First-principles data

| Compound | Symmetry | Functional | Calculated energy band gap [eV] |
|---|---|---|---|
| Rb2PbCeSe4 | P2/m | HSE06 hybrid DFT | 1.22 |
| GdSiBr | P3̄m1, #164 | HSE06 hybrid DFT | 0.00 |
| Cs₃CoCl₅ | I4/mcm, #140 | HSE06 hybrid DFT | 4.64 |
| TlInS | P2₁/m, #11 | HSE06 hybrid DFT | 0.19 |
| MnIrO₄ | I4₁md, #109 | HSE06 hybrid DFT | 0.00 |
| Ta₃Te₄Se₂ | P3m1, #156 | HSE06 hybrid DFT | 0.00 |
| manganese(IV) selenite | P2₁/c, #14 | HSE06 hybrid DFT | 3.03 |
| Rb3KMg2H8 | P-3m1 | HSE06 hybrid DFT | 4.94 |